First-principles data

Formula, Symmetry, Method, r2SCAN Boltzmann-transport lattice thermal conductivity κl along the best-conducting direction at 300 K [W/(m K)]
Mg2GaAsN4, Pmn21, r²SCAN, 66.56
CdZn2S3, Cc, r²SCAN, 11.23
orthorhombic copper zinc silicon selenide, -, r²SCAN, 5.44
RuAsP, P2/m, r2SCAN+rVV10, 36.82
rhombohedral CdK4As2, "R-3m, No. 166", r²SCAN, 1.15
trigonal InZnLiF6, "P321, No. 150", r²SCAN, 1.93
tetragonal AlGaMgS4, "I-4, No. 82", r2SCAN+rVV10, 13.42
AlSiP, R3m, r²SCAN, 89.92
monoclinic digallium tritelluride (Ga2Te3), "Cc, No. 9", r²SCAN, 3.83
antifluorite sodium telluride, -, r²SCAN, 3.87
orthorhombic Sc2SrS4, "Pnma, No. 62", r²SCAN, 5.90
tetragonal ordered Ge0.75Si0.25, "P-4m2, No. 115", r²SCAN, 58.14